Simulation summary

DFT (PBEsol) run on AgSnBr3 (P1) finished: density = 4.564 g/cm^3, average nearest-neighbor distance = 2.690 angstrom, a = 4.317 angstrom, unit cell dimension b = 6.015 angstrom, lattice constant c = 6.939 angstrom, first-shell ⟨d⟩ at the Br site = 2.863 angstrom
r2SCAN meta-GGA run on Cu7Ir (Fm-3m) finished: density = 11.11 g/cm^3, average nearest-neighbor distance = 2.563 angstrom, a = 7.249 angstrom, mean distance d_avg of the 12 nearest atoms from the Ir site = 2.563 angstrom
HSE06+D3 run on SiI4 (I-42m) finished: density = 3.713 g/cm^3, average nearest-neighbor distance = 2.432 angstrom, a = 6.496 angstrom, lattice constant c = 11.36 angstrom, first-shell ⟨d⟩ at the I site = 2.432 angstrom; vs experiment: SiI4 (Pa-3): density 4.1 g/cm³
r2SCAN meta-GGA run on Hg4STe3 (Cm) finished: density = 7.668 g/cm^3, unit cell dimension b = 4.542 angstrom, lattice constant c = 7.838 angstrom, β angle of the conventional unit cell = 100.4 °, mean distance d_avg of the 4 nearest atoms from the Hg site = 2.782 angstrom
r2SCAN meta-GGA run on Co3RuZr2 (R-3m) (remark: doubtful: the cells may be in different spin or electronic states, so their differences needn't come from the stated change) finished: density = 9.017 g/cm^3, average nearest-neighbor distance = 2.593 angstrom, a = 4.884 angstrom, mean distance d_avg of the 16 nearest atoms from the Zr site = 2.924 angstrom
DFT (PBEsol) run on Al2PtRh (P4/mmm) finished: density = 10.66 g/cm^3, average nearest-neighbor distance = 2.627 angstrom, a = 4.040 angstrom, lattice constant c = 3.359 angstrom, mean distance d_avg of the 8 nearest atoms from the Pt site = 2.627 angstrom
DFT (PBEsol) run on Pb5Mg (P-62m) finished: density = 10.24 g/cm^3, average nearest-neighbor distance = 3.393 angstrom, a = 5.918 angstrom, lattice constant c = 5.669 angstrom, mean distance d_avg of the 12 nearest atoms from the Pb site = 3.437 angstrom
r2SCAN meta-GGA run on WMoTi6Ge4 (C2/m) finished: density = 7.659 g/cm^3, average nearest-neighbor distance = 2.680 angstrom, a = 8.463 angstrom, unit cell dimension b = 6.993 angstrom, lattice constant c = 6.629 angstrom, β angle of the conventional unit cell = 108.6 °
r2SCAN meta-GGA run on ZrHf3C4 (I4/mmm) finished: density = 11.08 g/cm^3, average nearest-neighbor distance = 2.324 angstrom, a = 4.658 angstrom, lattice constant c = 9.318 angstrom, mean distance d_avg of the 6 nearest atoms from the Zr site = 2.334 angstrom
r2SCAN meta-GGA run on CuTa (P4/mmm) finished: density = 13.75 g/cm^3, average nearest-neighbor distance = 2.746 angstrom, a = 2.771 angstrom, lattice constant c = 3.847 angstrom, mean distance d_avg of the 12 nearest atoms from the Cu site = 2.754 angstrom
r²SCAN+rVV10 run on InS (R-3m) finished: density = 4.613 g/cm^3, average nearest-neighbor distance = 2.524 angstrom, a = 3.874 angstrom, lattice constant c = 24.41 angstrom, mean distance d_avg of the 4 nearest atoms from the In site = 2.591 angstrom; vs experiment: InS (Pnnm): density 5.18 g/cm³
HSE06 hybrid DFT run on Ca2Ba2Li4Sb3As (Cm) finished: density = 4.250 g/cm^3, average nearest-neighbor distance = 2.935 angstrom, a = 18.36 angstrom, unit cell dimension b = 4.754 angstrom, lattice constant c = 8.239 angstrom, β angle of the conventional unit cell = 116.6 °
r2SCAN meta-GGA run on NbAg2AsO6 (P-1) finished: density = 5.524 g/cm^3, average nearest-neighbor distance = 1.834 angstrom, a = 6.410 angstrom, unit cell dimension b = 6.714 angstrom, lattice constant c = 7.412 angstrom, mean distance d_avg of the 4 nearest atoms from the Nb site = 1.939 angstrom
HSE06 hybrid DFT run on Mg2SrSb2 (I4/mmm) finished: density = 4.309 g/cm^3, average nearest-neighbor distance = 3.028 angstrom, a = 4.481 angstrom, mean distance d_avg of the 4 nearest atoms from the Sb site = 2.868 angstrom; vs experiment: Mg2SrSb2 (Al2CaSi2 type, P-3m1): density 4.2 g/cm³ (X-ray density)
r2SCAN meta-GGA run on CsKWO2F4 (Cm) finished: density = 4.753 g/cm^3, average nearest-neighbor distance = 2.101 angstrom, unit cell dimension b = 5.965 angstrom, β angle of the conventional unit cell = 91.42 °, average distance d_avg from K to the 12 nearest atoms = 3.157 angstrom
r2SCAN meta-GGA run on Pb2CuP3 (Imm2) finished: density = 6.452 g/cm^3, average nearest-neighbor distance = 2.399 angstrom, a = 4.118 angstrom, unit cell dimension b = 12.40 angstrom, lattice constant c = 5.754 angstrom, mean distance d_avg of the 4 nearest atoms from the Pb site = 2.653 angstrom
r2SCAN meta-GGA run on antiperovskite SnSr3O (Pm-3m), under uniaxial strain of +1.6% in the [001] direction finished: density = 4.799 g/cm^3, average nearest-neighbor distance = 2.787 angstrom, shortest O–X distance (X in the first shell) = 2.565 angstrom, first-shell O bond distance (max.) = 2.614 angstrom, average lateral strain = -0.336 %; vs experiment: unstrained SnSr3O (perovskite type, Pm-3m): density 4.78 g/cm³
r2SCAN meta-GGA run on Ga4PNAs2 (Pm) finished: density = 5.210 g/cm^3, average nearest-neighbor distance = 2.189 angstrom, a = 6.165 angstrom, unit cell dimension b = 3.756 angstrom, lattice constant c = 6.520 angstrom, β angle of the conventional unit cell = 90.38 °
r2SCAN meta-GGA run on ZrHgAg2STe3 (Cm) finished: density = 6.104 g/cm^3, average nearest-neighbor distance = 2.617 angstrom, a = 8.895 angstrom, unit cell dimension b = 8.976 angstrom, lattice constant c = 7.621 angstrom, β angle of the conventional unit cell = 124.4 °
r2SCAN meta-GGA run on CsBe4P2As (P4/mmm) finished: density = 3.568 g/cm^3, average nearest-neighbor distance = 2.384 angstrom, a = 3.730 angstrom, lattice constant c = 10.23 angstrom, mean distance d_avg of the 4 nearest atoms from the Be site = 2.278 angstrom
r2SCAN meta-GGA run on half-Heusler IrHfSb finished: density = 13.12 g/cm^3, average nearest-neighbor distance = 2.725 angstrom, a = 6.293 angstrom, mean distance d_avg of the 4 nearest atoms from the Hf site = 2.725 angstrom
r2SCAN meta-GGA run on KGeP (R3m) finished: density = 3.136 g/cm^3, average nearest-neighbor distance = 2.717 angstrom, a = 3.731 angstrom, lattice constant c = 18.80 angstrom, mean distance d_avg of the 3 nearest atoms from the P site = 2.437 angstrom
DFT (PBEsol) run on SrCaCdGa (F-43m) finished: density = 4.686 g/cm^3, average nearest-neighbor distance = 3.291 angstrom, a = 7.601 angstrom, mean distance d_avg of the 8 nearest atoms from the Cd site = 3.291 angstrom
r2SCAN meta-GGA run on Ra2SO (Imm2) finished: density = 6.902 g/cm^3, average nearest-neighbor distance = 2.884 angstrom, a = 4.121 angstrom, unit cell dimension b = 15.48 angstrom, lattice constant c = 7.542 angstrom, average distance d_avg from O to the 6 nearest atoms = 2.898 angstrom